Simulation summary

According to r2SCAN meta-GGA, HgTa2PS2 (space group P-6m2, No. 187) has a net magnetization of 0.00 Bohr magnetons per atom.

According to r²SCAN+rVV10, Ga4As2O9 (space group Pbam) has a net magnetization of 0.00 Bohr magnetons per atom.